According to r²SCAN, trigonal Mg6 Se1 Te5 (space group P3m1, No. 156) (remark: doubtful: it includes the strain energy of another functional's geometry) has an energy of formation of -1.11 eV per atom.
At the MACE-MPA-0 (machine-learned potential) level, tetragonal hafnium germanate (space group I4_1/a, No. 88) shows an energy of formation of -2.78 eV per atom.
At the SevenNet-l3i5 (machine-learned potential) level, rhombohedral nickel trialuminide (space group R-3m, No. 166) shows an energy of formation of -0.24 eV per atom. In experiments on NiAl3 (ε, Pnma), the formation enthalpy is -150.7 kJ/mol, or -0.3905 eV/atom.
According to PET-OMat-S (machine-learned potential), Li2Zn (space group R3m) has an energy of formation of -0.08 eV per atom.
At the PBE level, trigonal Al1 As3 Ga1 In1 (space group P3m1, No. 156) shows an energy of formation of -0.34 eV per atom.
At the SevenNet-0 (machine-learned potential) level, monoclinic Ba2 La1 O6 Ta1 (space group C2/m, No. 12) shows an energy of formation of -3.14 eV per atom.
According to LDA, Cd2Zn2TeSe3 (space group R3m) has an energy of formation of -0.45 eV per atom.
At the PET-OMat-S (machine-learned potential) level, hexagonal Ba1 S3 Ta1 (space group P6_3/mmc, No. 194) shows an energy of formation of -1.51 eV per atom.
According to PET-MAD-S 1.6 (machine-learned potential), tetragonal Ag4 S4 Ti1 (space group I-42m, No. 121) has an energy of formation of -0.58 eV per atom.
At the PBEsol level, monoclinic Ga2 In1 N6 Sc1 Y2 (space group Cm, No. 8) shows an energy of formation of -0.89 eV per atom.
According to MACE-MPA-0 (machine-learned potential), rhombohedral Br1 Ca1 Cl3 Sr1 (space group R3m, No. 160) has an energy of formation of -2.45 eV per atom.
At the PBE level, W3Ge2Si4 (space group C2/m) (remark: doubtful: it includes the strain energy of another functional's geometry) shows an energy of formation of -0.13 eV per atom.
At the LDA level, orthorhombic ordered Sn0.2Si0.3Ge0.5 (space group Imm2, No. 44) (remark: doubtful: it includes the strain energy of another functional's geometry) shows an energy of formation of 0.05 eV per atom.
At the LDA level, NaCl-type strontia shows an energy of formation of -3.12 eV per atom. When it is measured, the formation enthalpy is -141 kcal/mol (rock salt).
According to r²SCAN, MgCd3SnSiO8 (space group R3m) has an energy of formation of -1.91 eV per atom.
At the PBEsol level, monoclinic Au3 Co2 Cu1 In6 (space group P2/m, No. 10) shows an energy of formation of 0.02 eV per atom.